First-principles data

r2SCAN molecular dynamics gives a recoiling Si atom in Si2N2O (sinoite structure, axes c < b < a, bonded to 3 N and 1 O, 200-atom cell at 0 K, kicked along [-1 0.3 -0.33], 23° from pointing at a bonded neighbour, on a line that passes 0.6 Å from the O atom 1.5 Å ahead, one trajectory after a recoil of 32.6 eV) a kinetic energy of the struck atom (at 37.58 fs) of 1.41 eV, a kinetic energy of the struck atom (at 55.86 fs) of 0.72 eV, a kinetic energy of the struck atom (at 82.77 fs) of 0.24 eV, a kinetic energy of the struck atom (at 124.73 fs) of 0.11 eV, a kinetic energy of the struck atom (at 185.21 fs) of 0.11 eV and a kinetic energy of the struck atom (at 276.43 fs) of 0.23 eV.
r2SCAN molecular dynamics gives a recoil event initiated on the boron sublattice of BN (boron nitride) (h-BN structure, bonded to 3 N, 192-atom cell, 0 K, r2SCAN+rVV10 lattice parameters, PKA direction [-0.54 -0.46 1 0.4] in four-index notation, 43° off-bond, 0.8 Å impact parameter on the B atom 5.0 Å ahead, individual trajectory, recoil energy 32.6 eV) a kinetic energy of the struck atom (at 2.33 fs) of 26.98 eV, a kinetic energy of the struck atom (at 3.29 fs) of 23.71 eV, a kinetic energy of the struck atom (at 4.83 fs) of 21.18 eV, a kinetic energy of the struck atom (at 7.09 fs) of 18.49 eV, a kinetic energy of the struck atom (at 10.13 fs) of 15.09 eV and a kinetic energy of the struck atom (at 15.65 fs) of 11.47 eV.